Computed values

Crystal & Space group & System & Theory & Result & experiment \\
\hline
tetragonal bilayer strontium ruthenate & - & (001)-plane biaxial strain: -0.8% & PBEsol & electronic density of states near the Fermi level (within about 0.4 eV) 0.574 states/eV per atom; spin polarization near EF -0.61 %; maximum local spin moment 0.699 μB & - \\
La6Zn4CdSi & Cmmm & - & HSE06 & electronic density of states near the Fermi level (within about 0.4 eV) 0.692 states/eV per atom & - \\
Sn2WMoSe8 & P3m1 & - & r2SCAN+rVV10 & electronic density of states near the Fermi level (within about 0.4 eV) 0.234 states/eV per atom & - \\
Zr4Mn2Ir4NiPtAl4 & I-42m & - & PBEsol & electronic density of states near the Fermi level (within about 0.4 eV) 0.507 states/eV per atom & - \\
Pd5Ag2Cu2Sn3 & Imm2 & uniaxially strained by +2.4% along [001] & SOGGA & electronic density of states near the Fermi level (within about 0.4 eV) 0.381 states/eV per atom & - \\
FeIr3 & Pm-3m & uniaxially strained by -0.8% along [001] & r2SCAN & electronic density of states near the Fermi level (within about 0.4 eV) 0.926 states/eV per atom; maximum local spin moment 3.187 μB; E_strained − E_unstrained 0.838 meV per atom; uniaxial stress σ (positive in tension) -2.335 GPa & - \\
CrN & I4/mmm & -3% uniaxial strain along [100], other dimensions held & PBEsol & electronic density of states near the Fermi level (within about 0.4 eV) 0.748 states/eV per atom; maximum local spin moment 2.028 μB; E_strained − E_unstrained 11.78 meV per atom; uniaxial stress σ (positive in tension) -14.55 GPa & unstrained CrN (phase not stated): ordered moment 2.36 μB (for Cr, 4.2 K, low-temperature distorted phase, neutron diffraction) \\
VMo2TaSe8 & P3m1 & uniaxially strained by +1.5% along [11-20] & rev-vdW-DF2 & electronic density of states near the Fermi level (within about 0.4 eV) 0.325 states/eV per atom; spin polarization near EF -10.59 %; maximum local spin moment 0.870 μB; E_strained − E_unstrained 1.990 meV per atom; uniaxial stress σ (positive in tension) 2.059 GPa & - \\